Q: What does GGA-PBEsol give for B1 NbC?
A: The DOS within ~0.2 eV of E_F is 0.367 states/eV per atom and the average Fermi velocity is 8.102 10⁵ m/s.

Task: estimate the GGA-PBEsol result for Se_P (site 1 of 5) in As1 Ga6 P5 in No. 156 (site fraction 1/15).
Answer: substitution energy E_sub 0.70 eV

Task: estimate the GGA-PBEsol result for a (001) film of Nb (about 12 Å thick, with Mo for the outermost Nb) (remark: doubtful).
Answer: net magnetic moment μ 0.06 μB/atom

Task: estimate the r²SCAN result for a neutral O vacancy (site 6 of 6) in SnSiGeO6 in P1 (27-atom cell).
Answer: maximum atomic displacement in the host lattice 0.483 Å